Crystal  Space group  Case  Functional  Remark  Work function [eV]
La2O (1 1 0) surface  P4/mmm, #123  slab thickness = 10.2 Å  GGA-PBEsol  -  2.49
InPtMg (1 0 0) surface  I4mm, #107  slab thickness = 5.2 Å  HSE06 hybrid DFT  -  4.08
Ni2Co3Ru2 (0 1 0) surface  Cm, #8  slab thickness = 7.1 Å  HSE06 hybrid DFT  doubtful  4.37
TiMoReS6  -  sheet  r2SCAN+SOC  -  5.60
AlIrTh (10-10) surface  P-62m, #189  slab thickness = 12.3 Å  HSE06 hybrid DFT  -  2.83
AlAg5 (10-10) surface  P-62m, #189  slab thickness = 17.1 Å  WC  -  4.28
MoTi4 (0 1 0) surface  P2_1/m, #11  slab thickness = 4.4 Å  rev-vdW-DF2  -  3.77
NiTi2 (1 1 0) surface  I4/mmm, #139  slab thickness = 12.6 Å  HSE06 hybrid DFT  -  3.88
RhSc4Mg3 (1 1 0) surface  P4/mmm, #123  slab thickness = 9.2 Å  r2SCAN+D3(BJ)-ATM  -  3.56
FeIr2Rh  -  (100) film, about 8 Å thick ({110} on the underlying tetragonal axes)  GGA-PBEsol  -  5.18
CaPdPtGe2  I-4m2  (100) surface, 8.6 Å film  DFT-LDA  -  4.25
ReWTe4  P-1, #2  2D form, layer count 2  HSE06+D3(BJ)  -  4.47
Pt2TiHfSe8  -  Al at the Pt position (Al_Pt) (site 1 of 2) in a sheet, 1 in every 4 substituted  HSE06 hybrid DFT  doubtful  5.93
VGe2  P6222  (11-20) surface, 4.0 Å film  HSE06 hybrid DFT  -  4.51
IrMn3Si (1 1 0) surface  P2_13, #198  slab thickness = 8.8 Å  GGA-PBEsol  doubtful  4.72
IrRh  Pmmn  (110) surface, 6.6 Å film  DFT-LDA  -  5.42